First-principles data

At the strained cells' levels (r²SCAN, without spin-orbit coupling) level, tetragonal CdIn2GeN4 (I-42m) shows an electron DP constant of 4.0 eV. According to strained cells' levels (r²SCAN, without spin-orbit coupling), alpha-BiBO has an electron DP constant of 2.9 eV. According to strained cells' levels (r²SCAN, without spin-orbit coupling), chalcopyrite MgSnAs2 (I-42d) has an electron DP constant of 4.4 eV. According to strained cells' levels (r²SCAN, without spin-orbit coupling), monoclinic magnesium zinc telluride (Mg2ZnTe3) (Cc) has an electron DP constant of 4.6 eV. At the strained cells' levels (r²SCAN, without spin-orbit coupling) level, chalcopyrite LiInSe2 (I-42d) shows an electron DP constant of 2.0 eV. According to strained cells' levels (r²SCAN, without spin-orbit coupling), cubic yttrium gold antimonide (Y3Au3Sb4) (I-43d) has an electron DP constant of 1.2 eV. According to strained cells' levels (r²SCAN, without spin-orbit coupling), hexagonal sodium antimonide (P6_3/mmc) has an electron DP constant of 1.8 eV. At the strained cells' levels (r²SCAN, without spin-orbit coupling) level, monoclinic strontium gallium phosphide (Sr3Ga2P4) (C2/c) (temperature: 600, bands: hse06, carriers: electrons, doping: 19) shows an electron DP constant of 2.1 eV. At the strained cells' levels (r²SCAN, without spin-orbit coupling) level, triclinic K2GeSe3 (P-1) shows an electron DP constant of 0.6 eV. At the strained cells' levels (r²SCAN, without spin-orbit coupling) level, CaZn2As2 (P-3m1) shows an electron DP constant of 6.8 eV. According to strained cells' levels (r²SCAN, without spin-orbit coupling), monoclinic InTeS (P2_1/c) has an electron DP constant of 4.1 eV. At the strained cells' levels (r²SCAN, without spin-orbit coupling) level, AgMg2InS4 (Cm) shows an electron DP constant of 2.9 eV. At the strained cells' levels (r²SCAN, without spin-orbit coupling) level, Cd2Ge2AsP3 (C2) shows an electron DP constant of 7.6 eV. At the strained cells' levels (r²SCAN, without spin-orbit coupling) level, orthorhombic CdSiN2 (Pna2_1) shows an electron DP constant of 4.4 eV. At the strained cells' levels (r²SCAN, without spin-orbit coupling) level, orthorhombic Cu2CdSiTe2Se2 (Fmm2) shows an electron DP constant of 4.5 eV. According to strained cells' levels (r²SCAN, without spin-orbit coupling), tetragonal Be2GeSiAs4 (I-4) has an electron DP constant of 0.7 eV. At the strained cells' levels (r²SCAN, without spin-orbit coupling) level, tetragonal Mg5Te4S (I-4) (temperature: 600, bands: hse06, carriers: electrons, doping: 19) shows an electron DP constant of 3.1 eV. According to strained cells' levels (r²SCAN, without spin-orbit coupling), rhombohedral Bi3AsTe6 (R3m) has an electron DP constant of 4.3 eV. According to strained cells' levels (r²SCAN, without spin-orbit coupling), monoclinic lanthanum gallium selenide (LaGaSe2) (Pm) has an electron DP constant of 2.2 eV. At the strained cells' levels (r²SCAN, without spin-orbit coupling) level, BaLa2O4 (Pnma) shows an electron DP constant of 2.5 eV. At the strained cells' levels (r²SCAN, without spin-orbit coupling) level, monoclinic zinc indium telluride (Zn3In2Te6) (C2) (temperature: 900, bands: hse06, carriers: electrons, doping: 19) shows an electron DP constant of 4.0 eV. At the strained cells' levels (r²SCAN, without spin-orbit coupling) level, orthorhombic Cd4Se3S (Pmn2_1) shows an electron DP constant of 4.2 eV. At the strained cells' levels (r²SCAN, without spin-orbit coupling) level, MgTe (F-43m) shows an electron DP constant of 3.1 eV. According to strained cells' levels (r²SCAN, without spin-orbit coupling), Zn2GeS4 (I-4) (temperature: 300, bands: hse06, carriers: electrons, doping: 19) has an electron DP constant of 4.6 eV. At the strained cells' levels (r²SCAN, without spin-orbit coupling) level, tetragonal lithium calcium germanate (I-42m) shows an electron DP constant of 3.3 eV. At the strained cells' levels (r²SCAN, without spin-orbit coupling) level, monoclinic indium gallium oxide (In2Ga4O9) (C2/m) (temperature: 900, bands: hse06, carriers: electrons, doping: 19) shows an electron DP constant of 6.2 eV. At the strained cells' levels (r²SCAN, without spin-orbit coupling) level, orthorhombic tin sesquiselenide (Pnma) shows an electron DP constant of 1.8 eV. According to strained cells' levels (r²SCAN, without spin-orbit coupling), K2NiF4-type barium orthoplumbate has an electron DP constant of 3.2 eV. According to strained cells' levels (r²SCAN, without spin-orbit coupling), tetragonal silver zinc indium telluride (AgZn2InTe4) (I-4) (temperature: 600, bands: hse06, carriers: electrons, doping: 19) has an electron DP constant of 5.5 eV. At the strained cells' levels (r²SCAN, without spin-orbit coupling) level, tetragonal Li2PbGeS4 (I-42m) shows an electron DP constant of 0.7 eV. At the strained cells' levels (r²SCAN, without spin-orbit coupling) level, hexagonal strontium calcium phosphide (SrCaP2) (P-62m) shows an electron DP constant of 3.6 eV. According to strained cells' levels (r²SCAN, without spin-orbit coupling), kesterite copper zinc silicon sulfide has an electron DP constant of 7.0 eV.